{"compound": "ordered Ga0.25Al0.75Sb", "space_group": "P-43m, no. 215", "system": "(100) face, terminated by a half layer of GaAl over 2 Sb, from the bulk band edges", "method": "r2SCAN+rVV10", "CBM depth below vacuum [eV]": 4.1}
{"compound": "Bi2Cu3O8", "space_group": "P2_1/c, no. 14", "system": "(100) face, terminated by O over O and Bi", "method": "r2SCAN", "γ_surf [J m⁻²]": 0.7}
{"compound": "CuGaTeSe", "space_group": "Cc, no. 9", "system": "Se monovacancy, under the most favorable growth conditions for the defect", "method": "r2SCAN+rVV10 with HSE06 band edges", "defect formation enthalpy with the Fermi energy at midgap [eV]": 1.97}
{"compound": "diamond cubic Si", "system": "defect pair of an interstitial Cu atom and a substitutional Ge dopant", "method": "r2SCAN", "(0/+) thermodynamic transition level above the valence band edge [eV]": 0.67}
{"compound": "H5As3O10", "space_group": "P-1", "system": "(111) surface, ending in H over half a plane of O, half a plane of O and O", "method": "r2SCAN+rVV10", "γ_surf [J m⁻²]": 0.5}
{"compound": "Ca2NiSn2", "space_group": "C2/m, no. 12", "system": "(20-1) face, terminated by Ca over Ca and Sn", "method": "r2SCAN", "change in distance of the outermost Ca atoms from the slab midplane on relaxation [Å]": -0.16}
{"compound": "monoclinic HfO2", "space_group": "P2_1/c, no. 14", "system": "defect pair of an interstitial Cu atom and C on the O site", "method": "PBE0", "remark": "C_O–Cu_i(+5) may not be converged; the host may rearrange around C_O–Cu_i(+4); a level of C_O–Cu_i may be missing", "(4+/5+) thermodynamic transition level above the valence band edge [eV]": 2.86}
{"compound": "Gd2GeO5", "space_group": "Pnma", "system": "(100) surface, ending in Ge over O, half a plane of O, half a plane of O and Gd, from the bulk band edges", "method": "r2SCAN", "IP [eV]": 6.2}
{"compound": "CrTaF6", "space_group": "I4/mmm, no. 139", "system": "(001) face, terminated by F over CrTaF4", "method": "r2SCAN", "γ_surf [J m⁻²]": 0.1}
{"compound": "AgIn3P2Se2", "space_group": "P-4m2, no. 115", "system": "Mg on the In site, Wyckoff position 2f (0.5, 0.5, 0.26), growth conditions most favorable for the defect", "method": "r2SCAN+rVV10 with HSE06 band edges", "defect formation energy ΔHD,q (q = 0, EF = EV) [eV]": 1.55, "defect formation energy ΔHD,q (q = -1, EF = EV) [eV]": 1.61}
{"compound": "C8H4ClN2OTl", "space_group": "P2_1/c, no. 14", "system": "(012) face, terminated by H over TlH2 and C", "method": "r2SCAN+rVV10", "change in distance of the outermost H atoms from the slab midplane on relaxation [Å]": 0.01}
{"compound": "ordered Mg0.5Zn0.5O", "space_group": "R-3m, no. 166", "system": "(10-14) face, terminated by MgZnO2 over MgZnO2", "method": "r2SCAN", "γ_surf [J m⁻²]": 1.0}
{"compound": "Y4C7", "space_group": "P21/c", "system": "N on C's site, site 2a at 0 0 0, in the growth that favours it most", "method": "r2SCAN with HSE06 band edges", "remark": "Its formation energy is below zero at every Fermi level, so either the crystal takes up this defect in bulk, or a competing phase that would limit it isn't listed", "defect formation energy ΔHD,q (q = +1, EF = EV) [eV]": -0.70, "defect formation energy ΔHD,q (q = 0, EF = EV) [eV]": -0.40}
{"compound": "double perovskite Ba2MnMoO6", "system": "(100) face, terminated by a half layer of Ba over O", "method": "r2SCAN+U", "γ_surf [J m⁻²]": 1.1}
{"compound": "BaZn(BO3)F", "space_group": "P-6, no. 174", "system": "(11-20) face, terminated by O over BaZnBF, from the bulk band edges", "method": "HSE06", "IP [eV]": 7.5}
{"compound": "ScAg2", "space_group": "I4/mmm, no. 139", "system": "pair of Ag_Sc and Sc_Ag antisite defects, charge: 0", "method": "r2SCAN", "E_f (close antisite pair) [eV]": 2.13}
{"compound": "AgCuCdSiSe4", "space_group": "I-4, no. 82", "system": "N on the Se site", "method": "HSE06", "remark": "further charges may be stable", "(−/0) thermodynamic transition level above the valence band edge [eV]": 0.34, "(−/0) thermodynamic transition level below the conduction band edge [eV]": 1.03}
{"compound": "BaNb2O6", "space_group": "Pbam, no. 55", "system": "C on the O site, site multiplicity 4, Wyckoff letter h, frac. coords 0.2 0.54 0.5", "method": "r2SCAN with HSE06 band edges", "remark": "further charges may be stable", "300 K emission peak width (FWHM) for capture of a VBM hole by the +2 charge state [eV]": 0.75}
{"compound": "cubic Laves phase ScAl2", "system": "(110) face, terminated by a half layer of Al over ScAl", "method": "r2SCAN", "change in distance of the outermost Al atoms from the slab midplane on relaxation [Å]": -0.13}
{"compound": "Ba2Mg0.5Zn0.5TeO6", "space_group": "Fm-3m, no. 225", "system": "random solid solution", "method": "r2SCAN", "volume per atom [A^3/atom]": 14}
{"compound": "orthorhombic MnAl6", "system": "(001) face, terminated by 2 Al over Al", "method": "r2SCAN", "WF [eV]": 4.5}
{"compound": "clinopyroxene CaZnGe2O6", "system": "O monovacancy, Wyckoff position 8f (0.14, 0.26, 0.66)", "method": "HSE06", "remark": "further charges may be stable", "(0/2+) thermodynamic transition level above the valence band edge [eV]": 2.52, "(0/2+) thermodynamic transition level below the conduction band edge [eV]": 1.98}
{"compound": "Tb3Tl5", "space_group": "Cmcm, no. 63", "system": "(001) face, terminated by TbTl3 over Tl", "method": "r2SCAN", "WF [eV]": 3.7}
{"compound": "CaGe", "space_group": "Cmcm", "system": "(001) surface, ending in half a plane of CaGe over CaGe", "method": "r2SCAN", "WF [eV]": 3.4}
{"compound": "CaAl2Si2-type BaMg2As2", "system": "antisite Ba on the Mg sublattice, under the most favorable growth conditions for the defect", "method": "r2SCAN+rVV10 with HSE06 band edges", "defect formation enthalpy with the Fermi energy at midgap [eV]": 1.70}
{"compound": "ordered Sn0.25Ge0.75Te", "space_group": "Pmn2_1, no. 31", "system": "(010) face, terminated by 2 Ge over SnTe4", "method": "r2SCAN+rVV10", "isotropic surface stress f (tensile positive) [N/m]": 0.1}
{"compound": "Ba7SrTi8O24", "space_group": "I4mm, no. 107", "system": "(100) face, terminated by Ba7SrO8 over Ti8O16 and, on the other side, terminated by Ti8O16 over Ba7SrO8", "method": "r2SCAN", "avg. surface energy γs [J m⁻²]": 1.14, "energy of occupied surface states above the valence band maximum [eV]": 0.81, "isotropic part of the mean tensile surface stress [N/m]": 2.0}
{"compound": "CsCl-type VTc", "system": "neutral vanadium monovacancy, at the V-rich extreme", "method": "r2SCAN", "E_f [eV]": 4.0}
{"compound": "Ag2AlBSe4", "space_group": "I-4, no. 82", "system": "hole self-trapping", "method": "r2SCAN", "remark": "no self-trapped carrier was found", "E_trap [eV]": 0.00}
{"compound": "Sc2Te2.688S0.312", "space_group": "Fddd", "system": "random alloy", "method": "r2SCAN+rVV10", "E_form [eV/atom]": -1.5}
{"compound": "w-BN", "space_group": "P6_3mc, no. 186", "system": "B self-interstitial", "method": "r2SCAN with HSE06 band edges", "remark": "further charges may be stable", "no. of unpaired e⁻ (charge +3)": 0.00, "no. of unpaired e⁻ (charge +2)": 1, "no. of unpaired e⁻ (charge +1)": 0.00, "no. of unpaired e⁻ (charge 0)": 1, "no. of unpaired e⁻ (charge -1)": 0.00, "no. of unpaired e⁻ (charge -2)": 1}
{"compound": "Sr2RhIrO6", "space_group": "C2/m, no. 12", "system": "(310) face, terminated by Sr over O", "method": "r2SCAN", "γ_surf [J m⁻²]": 1.1}